First-principles data

| crystal | system | functional | remark | result |
|---|---|---|---|---|
| trigonal LiNbO3 | Re-on-Li substitution | r²SCAN with HSE06 band edges | a charge may not be stable; such peaks were too low in GaN | emission peak if radiative (hole capture at charge +3) 1.49 eV |
| a bilayer of GaSe-type In2SSe (S-In-In-Se from the bottom) in AbbA BaaB stacking | sites lettered from the bottom, anions in capitals | LDA | not checked against measurements | theoretical band gap 1.23 eV |